DFT results

Nd3Cu2Hf(PO4)(SO4)3(TeO3)4 (#1) | r2SCAN+U | volume 13.7 Å³ per atom
Ag2ZnCl4 (#62) | HSE | calculated bandgap energy 3.49 eV
Ba8Bi2O11 (#2), (-212) slab | RPBE | DFT-RPBE adsorption energy E_ads of H 0.12 eV
CuMgAlO3 (#160), (11-20) slab | r²SCAN | surface energy per unit area 1.48 J m⁻²
Y5GaTe4 (#87) | r2SCAN+rVV10 | shear modulus μ 38 GPa | elastic modulus 94 GPa
LiIrGa2 (#225) | DFT-LDA | ρ_calc 10.64 g/cm³ | energy above the convex hull of competing phases -15 meV atom⁻¹ | N(E_F) 0.37 per eV per atom
ScHf3Al8 (#160) | r²SCAN | root mean square Fermi velocity 3.38 10⁵ m/s | plasma frequency for light polarized along a 2.47 eV | unscreened plasma frequency along b 2.47 eV | ω_p (E ∥ c) 2.55 eV
YSc(BO3)2 (#148) | r²SCAN | bulk modulus B_0 161 GPa
Y3Ni2RhSb3 (#156), (11-20) slab, ISPIN = 1 | r²SCAN | work function φ 3.67 eV
KHf2N3 (#139) | QSGW with the vertex | vertex-corrected QSGW band gap 3.26 eV | minimum vertical gap E_g,dir at the vertex-corrected QSGW level 3.26 eV
WSeS (tungsten sulfoselenide) (#160) | vdW-DF3-opt2 | volume 19.1 Å³ per atom
HfC (hafnium carbide) (#194) | r²SCAN | formation energy -0.80 eV per atom; vs measured: HfC (cubic face-centered, Fm-3m): formation enthalpy = -55 kcal/mol
OsSi2 (osmium disilicide) (#64) | r²SCAN | bulk modulus B_0 221 GPa
PbSi3C4 (#215) | HSE | calculated bandgap energy 2.84 eV
ScCoGa (#62), (101) slab | r²SCAN (remark: on (101), with the saddle 0.71 eV below the gas) | N2 dissociation barrier starting from the gas-phase molecule at the r2SCAN level 0.00 eV
CeZr2N4 (#63) | r²SCAN | bulk modulus B_0 205 GPa